Within r²SCAN on r²SCAN+rVV10 geometries, a Ti atom (in Cl3Ti; bonded to 3 Cl, and to 3 O of the surface) of the adsorbed product of the step O-H* + TiCl4 → O-TiCl3* + HCl on hydroxyl-covered MgO(111) bearing 13.1 bridge-bonded OH per nm² (surface coverage 1.09 nm⁻²) (remark: the product may have lower forms; less sure, as electrons probably drifted into a level that the hole pulls down) is found to have a Bader charge on core-ionised Ti, counting the hole's positive charge of 1.90 e and a Bader electrons gained by the adsorbate upon core-hole creation (overestimates the charge transfer) of 0.61.
Within DFT (r2SCAN), Ti(i) migration in N6Ta5 in P63/mcm is found to have a Bader atomic charge of titanium in the transition-state configuration of 1.69 e, a Ti magnetic moment at the saddle point of 0.73 μB, a defect relaxation volume in the saddle-point configuration of 12.8 Å³ and a shortest Ti–N separation in the transition-state geometry of 1.89 Å.
Ti interstitial in a-Ta39Al14N47 (geometry-optimized from the largest cavities, site average) was studied in DFT (r2SCAN) (remark: a learned potential made the glass), where its Ti Bader charge at the local minimum equals 1.57 e, its volume of the Bader basin of Ti at its resting site equals 9.2 Å³, its μ(Ti) at the equilibrium site equals 0 μB and its d_NN of Ti at its relaxed site equals 2.03 Å.
An added Ti atom in Mo3Si in Pm-3n (having replaced one Mo by kick-out, that Mo pushed off its site) was studied in DFT (r2SCAN), where its Bader charge on Ti equals 1.25 e, its Ti site moment, m(Ti) equals 0 μB, its V_rel equals 26.3 Å³, its minimum Ti-Mo distance equals 2.46 Å and its minimum Ti-Si distance equals 2.69 Å.
A surface Ti atom (bonded to 2 F and 4 O, and to O of the adsorbate; 1.5 Å below the adsorbate-free surface's top heavy atom) beside intact adsorbed acetic acid on fluorinated (101) surface of anatase TiO2 carrying 5.2 terminal (singly bonded) and 5.2 bridging F per nm² (surface coverage 0.86 nm⁻²) was studied in r²SCAN on r²SCAN+rVV10 geometries, where its Bader charge on Ti in the ground state equals 2.40 e and its Bader charge on core-ionised Ti, counting the hole's positive charge equals 2.18 e.
Within DFT (r2SCAN), Ti migration by the vacancy mechanism in RhAl in Pm-3m (on Al's site, paired with a vacancy of Al) is found to have a Bader charge of Ti in the lowest-energy configuration of 1.54 e, a local magnetic moment on Ti in the most stable configuration of 0 μB, a ground-state relaxation volume of -3.1 Å³, a shortest Ti-Rh distance in the lowest-energy state of 2.56 Å and a shortest Ti-Al distance in the lowest-energy state of 2.97 Å.
Ti interstitial in a-TiB2 (geometry-optimized from the largest cavities, site average) was studied in DFT (r2SCAN) (remark: a learned potential made the glass), where its q_Bader(Ti) at the lowest-barrier saddle point equals 1.22 e, its V_B(Ti) at the TS of the lowest-E_a hop equals 10.0 Å³, its local moment on the Ti atom at the top of the lowest migration barrier equals 0.2 μB and its nearest-neighbor distance of Ti at the saddle point of the lowest-barrier hop equals 2.14 Å.